PET-OMAD-S+D3(BJ) (machine-learned potential) predicts that Mg2CaZnO4 [Pmm2] (remark: doubtful: the cell and its end members may not have kept one structure) has an energy of mixing from MgZnO2 and MgCaO2 in the Pmmn structure of 26.25 meV/atom.